Formula  Symmetry  System  Method  Remark  Result
Ba4SrTe5  R-3m  -  sX-LDA  -  calculated E$_{g}$ (direct) 2.399 eV
TaVO$_{4}$  I4$_{1}$md, No. 109  -  DFT (PBEsol)  -  net magnetization 0.3 Bohr magnetons per atom
Cu$_{9}$Au$_{2}$Ag  P$\bar{3}$m1, No. 164  -  DFT (PBEsol)  without LO-TO splitting  highest-frequency Γ mode without LO–TO splitting 232 cm⁻¹
Pt$_{3}$Au  Pmmm, No. 47  at the lattice parameters of RhPt$_{3}$  HSE12s  -  density of states within about 0.2 eV of the Fermi energy 0.882 states/eV per atom; ⟨v$_{F}$⟩ 4.430 10⁵ m/s
Te$_{4}$AsP$_{3}$Se$_{2}$  Cm, No. 8  -  r2SCAN+D3(BJ)  -  ρ 5.465 g/cm^3; mean distance to the closest neighbouring atom 2.551 Å; unit cell dimension a 19.80 Å; unit-cell parameter b 3.844 Å; c-axis lattice parameter 6.731 Å; ∠(a, c) of the conventional cell 97.31 °
CoP$_{2}$O$_{6}$  P$\bar{3}$1m, No. 162  -  r2SCAN meta-GGA  not the ground state  E$_{f}$ -1.9 eV atom⁻¹
GaZn$_{2}$CaSi  I$\bar{4}$m2, No. 119  -  r2SCAN meta-GGA  -  volume per atom 18 Å³/atom
NbHfTaC3  Imm2  on the lattice of VHfTaC3  DFT (PBEsol)  -  density of states within about 0.2 eV of the Fermi energy 0.276 states/eV per atom; ħω_p (directional average) 6.590 eV; orientation-averaged ρλ product 9.263 10⁻¹⁶ Ω m²